Calculated properties

We ran DFT (r2SCAN) on Sc3RhC4 (C2/m) (r2SCAN structure, axes c < a < b) and found that its product ρλ of resistivity and mean free path (constant mean free path, from the conductivity's mean over directions) is 40.7 ×10⁻¹⁶ Ω m².